DFT results

| crystal | case | method | remark | bulk-referenced ionization potential of the positively polarized surface [eV] | ionisation potential from the bulk valence band maximum at the negatively polarised face [eV] |
|---|---|---|---|---|---|
| slab model of the orthorhombic Pca21 HfO2 (011) surface (free-standing, 8 cation layers) | polar axis [001], H2O-covered surfaces (4 H2O/37 Å² each) | r2SCAN+rVV10 | the same calculation in HSE06 missed its lab check; some molecules are loosely bound and turn easily; sensitive to the arrangement of H; the k-mesh can miss a band edge | 5.57 | 6.89 |